compound; symmetry; case; method; remark; formation energy from the elements [eV per atom]
Pt8Al; I4/mmm, no. 139; -; SevenNet-0 (machine-learned potential); -; -0.29
TiSe2; Pnma, no. 62; -; TM; doubtful: it includes the strain energy of another functional's geometry; -1.10
Lu2PBi; P4/nmm; -; r2SCAN+SOC; -; -0.97
Cr3W2; C2/m, no. 12; -; DFT-LDA; doubtful: it includes the strain energy of another functional's geometry; 0.12
Mn2Co4SiGe; P4/mmm, no. 123; -; r2SCAN-L; doubtful: it includes the strain energy of another functional's geometry; -0.36
HfPd9Si2; P4/mmm, no. 123; -; SCAN; doubtful: it includes the strain energy of another functional's geometry; -0.60
CaZnSb2; I4/mmm, no. 139; -; GGA-PBEsol; -; -0.52
BaCoBi2; Cmcm; spins ferromagnetic; vdW-DF-cx; doubtful: it includes the strain energy of another functional's geometry; -0.33
CrFe3; P4/mmm, no. 123; -; PET-OMat-S (machine-learned potential); -; 0.05
TaPd6Zn; P4/mmm, no. 123; -; DFT-LDA; doubtful: it includes the strain energy of another functional's geometry; -0.49
YTi2As3; I4/mmm, no. 139; -; SevenNet-l3i5 (machine-learned potential); -; -0.97
Ru3PtGa4; R-3m, no. 166; -; DFT-LDA; doubtful: it includes the strain energy of another functional's geometry; -0.41
MoAg; Pmma, no. 51; -; DFT-LDA; -; 0.46
PbSrSTe; R3m, no. 160; -; MS1; -; -1.22
ZnPb3S3Se; Pmmm, no. 47; -; GGA-PBEsol; -; -0.44
In5As2P2Sb; P1, no. 1; P1-ordered, unlike-pair fraction 44%; GGA-PBEsol; -; -0.17